The P(In)–P(In) pair in zinc-blende InP (F4̄3m) (charge -1, spin 1/2, about C1 symmetry, nucleus: P with 3 P at 2.22 to 2.26 Å, part of the defect, 4.81 Å from the atom with the most spin) was studied in DD-PBE0 on HSE06 geometries (remark: this charge is never the stable one; rough, as it's sensitive to the k-mesh; the isotropic part lacks core polarization), where its isotropic ³¹P hyperfine coupling a equals -4.59 MHz and its axial ³¹P hyperfine coupling b (A∥ = a + 2b) equals 3.15 MHz.

Within DD-PBE0 on HSE06 geometries, the Te(P)–Va(Ga) pair in zinc-blende GaP (F4̄3m) (charge +1, spin 3/2, about C3v symmetry, nucleus: P with 4 Ga at 2.35 to 2.38 Å, 6.68 Å from the atom with the most spin, mean of 3 alike) (remark: the ground state is unsure; the isotropic part lacks core polarization) is found to have an isotropic ³¹P hyperfine coupling a of 5.00 MHz and an axial ³¹P hyperfine coupling b (A∥ = a + 2b) of 1.81 MHz.